LDA predicts that PdPt intermetallic (P-3m1) (lattice parameters set to PdNi values) has a calculated VBM–CBM gap of 0.0 eV.

PBEsol gives ordered Sn0.25Si0.25Ge0.5 (P31m) ((0001)-plane biaxial strain: -1.5%) a calculated VBM–CBM gap of 0.0 eV.